Calculated properties

We ran SevenNet-l3i5 (machine-learned potential) on a bromine dopant on a tellurium site in stannite-type HgCu$_{2}$SiTe$_{4}$ (substitution level 1/16) and found that its substitution energy is 0.0 eV.
When a bismuth dopant on a titanium site (11-fold site) in hexagonal SnTi$_{2}$ [#194] (substitution level 1/24) is calculated with PET-MAD-S 1.6 (machine-learned potential), the substitution energy is 3.2 eV.
When an aluminum dopant on a tantalum site in LiNbO3-type TaLiO$_{3}$ (substitution level 1/8) is calculated with MACE-MPA-0 (machine-learned potential), the substitution energy is 4.5 eV.
When a tungsten dopant on a vanadium site (5-fold site) in monoclinic V$_{3}$Ti$_{2}$C$_{4}$ [#12] (substitution level 1/9) is calculated with MACE-MPA-0 (machine-learned potential), the substitution energy is 0.7 eV.
When Se substituting for Cl (3-fold site) in CsBeCl3 [C2/m] (1 in 18) is calculated with DFT-PBEsol, the substitution energy is 2.9 eV.
We ran PET-MAD-S 1.6 (machine-learned potential) on a germanium dopant on an aluminum site in orthorhombic Al$_{2}$CaTe$_{4}$ [#66] (substitution level 1/12) and found that its substitution energy is 1.6 eV.
We ran DFT (r2SCAN) on a lithium dopant on a rhodium site in tetragonal RhTi$_{2}$ [#139] (substitution level 1/9) and found that its substitution energy is 2.4 eV.
We ran SCAN+rVV10 on a copper dopant on an indium site in wurtzite InAs [#186] (substitution level 1/18) (remark: doubtful: it includes the strain energy of another functional's geometry) and found that its substitution energy is 1.7 eV.
We ran DFT (r2SCAN) on an aluminum dopant on a zinc site in cubic Zn$_{2}$Ni$_{6}$C [#225] (substitution level 1/8) (remark: doubtful) and found that its substitution energy is -1.0 eV.
When an iodine dopant on a selenium site (site 3 of 4) in 6R-TaSe$_{2}$ (substitution level 1/16) is calculated with HSE06+D3(BJ) (remark: doubtful: it includes the strain energy of another functional's geometry), the substitution energy is 0.0 eV.
When a scandium dopant on a lanthanum site in orthorhombic GaLaO$_{3}$ (substitution level 1/8) is calculated with DFT-PBEsol, the substitution energy is 1.2 eV.
We ran DFT (r2SCAN) on a ruthenium dopant on a magnesium site in MgSiO$_{3}$ post-perovskite [#63] (substitution level 1/12) and found that its substitution energy is 6.8 eV.
We ran DFT (r2SCAN) on a boron dopant on a nitrogen site in tetragonal AgCoBa$_{2}$N [#123] (substitution level 1/6) and found that its substitution energy is 2.8 eV.
We ran DFT-PBEsol on a chromium dopant on an indium site in rhombohedral ZnGaInO$_{4}$ [#160] (substitution level 1/4) and found that its substitution energy is -0.4 eV.
We ran DFT-PBEsol on a cadmium dopant on an aluminum site (13-fold site) in cubic Al$_{16}$Ir$_{7}$Ti$_{6}$ [#225] (substitution level 1/16) and found that its substitution energy is 1.7 eV.
We ran r2SCAN+rVV10+SOC on Te substituting for Se (site 6 of 6) in TiMo2Se6 [P3m1] (1 in 24) (remark: doubtful: it includes the strain energy of another functional's geometry) and found that its substitution energy is 0.7 eV.
When an arsenic dopant on an aluminum site in orthorhombic AlHf$_{3}$N [#63] (substitution level 1/6) is calculated with MACE-MPA-0 (machine-learned potential), the substitution energy is -1.2 eV.
We ran r2SCAN+rVV10 on a gold dopant on a cadmium site (site 1 of 2) in monoclinic HgCdSSe [#6] (substitution level 1/8) and found that its substitution energy is 2.5 eV.
We ran PET-OMat-S+D3(BJ) (machine-learned potential) on an antimony dopant on a selenium site (site 5 of 7) in monoclinic MoW$_{3}$Se$_{7}$Te [#6] (substitution level 1/28) and found that its substitution energy is 1.6 eV.
We ran hybrid DFT (HSE06) on an antimony dopant on a tin site in triclinic SnSiTe$_{3}$ [#2] (substitution level 1/6) (remark: doubtful: it includes the strain energy of another functional's geometry) and found that its substitution energy is 0.7 eV.
When an aluminum dopant on a gallium site (site 2 of 6) in monoclinic Ga$_{6}$As$_{5}$Sb [#6] (substitution level 1/24) is calculated with PBEsol+D3(BJ) (remark: doubtful: it includes the strain energy of another functional's geometry), the substitution energy is -0.2 eV.
When a nitrogen dopant on a selenium site (site 2 of 4) in triclinic Zn$_{5}$CdS$_{2}$Se$_{4}$ [#1] (substitution level 1/8) is calculated with DFT-PBEsol, the substitution energy is 2.8 eV.
We ran LAK on In substituting for Al (site 1 of 3) in Pt2NiAl3 [R3m] (1 in 12) (remark: doubtful: it includes the strain energy of another functional's geometry) and found that its substitution energy is 1.2 eV.
When Ta substituting for Ca in Ca3AlO [Pm-3m] (1 in 24) is calculated with SOGGA (remark: doubtful), the substitution energy is 2.3 eV.
We ran r2SCAN+D3(BJ) on a calcium dopant on a zinc site in monoclinic WZnO$_{4}$ (substitution level 1/4) and found that its substitution energy is -3.8 eV.
We ran DFT-PBEsol on In substituting for Au (site 1 of 3) in Ba2Au4Sn3Sb [C222] (1 in 12) (remark: doubtful) and found that its substitution energy is 0.2 eV.
We ran PET-OMat-S (machine-learned potential) on a titanium dopant on a platinum site in fluorite-type Al$_{2}$Pt (substitution level 1/8) and found that its substitution energy is 4.3 eV.
When a gallium dopant on a gold site in tetragonal AuRuTa [#107] (substitution level 1/9) is calculated with MACE-MPA-0+D3(BJ) (machine-learned potential), the substitution energy is -0.7 eV.
We ran DFT (r2SCAN) on Cd substituting for In in InBiTe2 [R3m] (1 in 7) and found that its substitution energy is 0.6 eV.
We ran LAK on a beryllium dopant on a zinc site in kesterite ZnCu$_{2}$GeS$_{4}$ (substitution level 1/4) (remark: doubtful: it includes the strain energy of another functional's geometry) and found that its substitution energy is 0.0 eV.
We ran hybrid DFT (HSE06) on a magnesium dopant on an indium site in cubic In$_{6}$Zr [#225] (substitution level 1/24) and found that its substitution energy is -0.4 eV.
We ran DFT-PBEsol on an arsenic dopant on a tellurium site in monoclinic HgCu$_{2}$GeSe$_{2}$Te$_{2}$ [#5] (substitution level 1/8) and found that its substitution energy is 0.4 eV.